DFT results

With r²SCAN ΔSCF on r²SCAN+rVV10 geometries, we obtain for an F atom (bonded to C) of intact adsorbed CF2 on hydroxylated monoclinic HfO2(-111) surface (2.3 terminal OH/nm², 2.3 bridging OH/nm²) (adsorbed at an areal density of 0.76/nm²) (remark: not checked against measurements; at best metastable, as a reacted form is lower; a bond of the surface opens) a core-level F 1s binding-energy shift (relative to F bonded to C in gaseous CF2) of -4.23 eV, an initial-state part of the F 1s shift (relative to F bonded to C in gaseous CF2) of -2.21 eV and a final-state (screening) part of the F 1s shift (relative to F bonded to C in gaseous CF2) of -2.02 eV.